Calculated properties

formula  space group  system  method  remark  result
film of hexagonal Ti₂InN(0001) on hexagonal MoC(101̄0), fit 4  -  -  r²SCAN+rVV10  -  work of interfacial separation 6.16 J/m²; minimum atom–atom distance between film and substrate 1.98 Å; contact potential difference Φ(Ti₂InN) − Φ(MoC) -0.544 eV
film of tetragonal CuGaS₂(110) on cubic TiNiSn(110)  -  -  r²SCAN+rVV10  -  work of interfacial separation 1.80 J/m²; minimum atom–atom distance between film and substrate 2.23 Å; interfacial dipole energy 0.547 eV
InAs0.1875P0.8125/In0.9375Ga0.0625P on In0.9375Ga0.0625P(110)  -  -  HSE06 + SOC  -  conduction band offset of In₀.₉₃₇₅Ga₀.₀₆₂₅P with respect to InAs₀.₁₈₇₅P₀.₈₁₂₅ 0.0486 eV; valence band offset of InAs₀.₁₈₇₅P₀.₈₁₂₅ with respect to In₀.₉₃₇₅Ga₀.₀₆₂₅P 0.170 eV; calculated Eg(InAs₀.₁₈₇₅P₀.₈₁₂₅) 1.19 eV; calculated Eg(In₀.₉₃₇₅Ga₀.₀₆₂₅P) 1.41 eV
Cs₃Rb(SeO₃)₂  P3̄m1, #164  -  r²SCAN+rVV10  -  K0 27 GPa
SrPt₂Bi₂  P2₁/m, #11  -  r²SCAN+rVV10  -  Wad on sapphire(0001) (r²SCAN+rVV10) 1.23 J/m²; excess energy of the interface with α-alumina(0001) at the r²SCAN+rVV10 level 1.68 J/m²; Wad/W_coh on α-Al2O3(0001) (r2SCAN+rVV10) 0.78
film of fcc Ag(100) on tetragonal BiOCl(001)  -  -  r²SCAN+rVV10  -  minimum atom–atom distance between film and substrate 2.72 Å; interfacial dipole energy -0.261 eV
chalcopyrite BeSnAs₂  I4̄2d, #122  (111) surface plane  r²SCAN+rVV10  may be polar  γ_surf 1.07 J/m²
Al₀.₉₃₇₅In₀.₀₆₂₅Sb–Ga₀.₁₈₇₅In₀.₈₁₂₅As heterointerface on GaSb(001)  -  -  HSE06 + SOC  -  conduction band offset of Ga0.1875In0.8125As with respect to Al0.9375In0.0625Sb -1.36 eV; valence band offset of Al0.9375In0.0625Sb with respect to Ga0.1875In0.8125As 0.178 eV; calculated Eg(In₀.₀₆₂₅Al₀.₉₃₇₅Sb) 1.40 eV; calculated Eg(In₀.₈₁₂₅Ga₀.₁₈₇₅As) 0.221 eV